Task: estimate the r²SCAN shifted to the HSE06 gap result for KSbBrF3 (P-1).
Answer: refractive index at 589 nm (at 52° from a) 1.70, refractive index at 589 nm (at 35° from b) 1.87 and refractive index at 589 nm (at 40° from a) 1.91